AgCdInS3 (P1) by r2SCAN meta-GGA -> calculated smallest direct gap 0.76 eV
Ca2H3Br (P-3m1) by HSE06 hybrid DFT -> calculated smallest direct gap 2.84 eV
cubic perovskite RbPaO3 by HSE06 hybrid DFT -> calculated smallest direct gap 5.26 eV
LiPbF3 (Pm-3m) by HSE06 hybrid DFT -> calculated smallest direct gap 5.27 eV
BiZnO2Cl (P21/m) by HSE06 hybrid DFT -> calculated smallest direct gap 5.09 eV
VO(PO4) (P4/n) by HSE06 hybrid DFT -> calculated smallest direct gap 3.37 eV
RbPrS2 (R-3m) by HSE06 hybrid DFT (remark: 4f levels left out) -> calculated smallest direct gap 3.50 eV
Cs2PdF6 (Fm-3m) by HSE06 hybrid DFT -> calculated smallest direct gap 4.66 eV
RbGeBr3 (Pna2_1) by HSE06 hybrid DFT -> calculated smallest direct gap 2.52 eV
EuNbF6 (R-3m) by r2SCAN meta-GGA -> calculated smallest direct gap 0.14 eV
NaReN2 (P-6m2) by r2SCAN meta-GGA -> calculated smallest direct gap 2.19 eV
Tl3AlF6 (C2/m) by HSE06 hybrid DFT -> calculated smallest direct gap 5.15 eV
chalcopyrite CuAlS2 by HSE06+D3 -> calculated smallest direct gap 3.14 eV, density ρ 3.58 g/cc, signed distance to the hull of all other phases (positive above) -51 meV per atom; vs measured: band gap 3.49 eV (chalcopyrite, direct), density 3.47 g/cm³ (chalcopyrite)
HgZn2F6 (Pnma) by HSE06 hybrid DFT -> calculated smallest direct gap 4.30 eV
KLuSnO4 (Pnma) by r2SCAN meta-GGA -> calculated smallest direct gap 2.46 eV
Sc2HfTe5 (C2/m) by HSE06 hybrid DFT -> calculated smallest direct gap 0.74 eV
In2AlAsSe3 (Cm) by HSE06+D3 -> calculated smallest direct gap 1.50 eV, density ρ 5.14 g/cc, signed distance to the hull of all other phases (positive above) 35 meV per atom
Na4Lu3ScO8 (C2) by HSE06 hybrid DFT -> calculated smallest direct gap 5.90 eV
PbSnF8 (I-4) by HSE06 hybrid DFT -> calculated smallest direct gap 4.36 eV
AgLuS2 (I4_1md) by HSE06 hybrid DFT -> calculated smallest direct gap 3.21 eV
Na5Ba2Sb3 (I4/mmm) by HSE06 hybrid DFT -> calculated smallest direct gap 1.11 eV
Cs2Cu(SH)S (P21/m) by HSE06 hybrid DFT -> calculated smallest direct gap 2.53 eV
Re3Se4Br (P21/c) by HSE06 hybrid DFT -> calculated smallest direct gap 2.23 eV
rock-salt CaS (Fm-3m) by r2SCAN meta-GGA -> calculated smallest direct gap 3.64 eV; vs measured: smallest direct gap 5.34 eV (NaCl structure, 2 K, at X)
LiTaN2 (I4_1/amd) by HSE06 hybrid DFT -> calculated smallest direct gap 1.15 eV
Zn4In3Al5Se16 (P-4) by HSE06 hybrid DFT -> calculated smallest direct gap 2.63 eV
RbNb(BO3)2 (R-3m) by HSE06 hybrid DFT -> calculated smallest direct gap 3.80 eV
LiNbOCl4 (C2) by HSE06 hybrid DFT -> calculated smallest direct gap 3.74 eV
wurtzite BeTe (P6_3mc) by HSE06 hybrid DFT -> calculated smallest direct gap 3.56 eV; vs measured: BeTe (F-43m): smallest direct gap 4.1 eV (298 K)
palmierite-type Sr3V2O8 by HSE06 hybrid DFT -> calculated smallest direct gap 5.48 eV; vs measured: optical gap 3.85 eV (rhombohedral, fundamental absorption boundary, optical absorption)
PbSb2O6-type SrSb2O6 (P-31m) by HSE06 hybrid DFT -> calculated smallest direct gap 5.06 eV
CsAs4O6Cl (P6/mmm) by HSE06 hybrid DFT -> calculated smallest direct gap 4.70 eV